Computed values

Calculations on Nb2WCN2 in P3m1, No. 156 with PET-OMAD-S (machine-learned potential) yield an atomic volume of 10.6 Å³ per atom.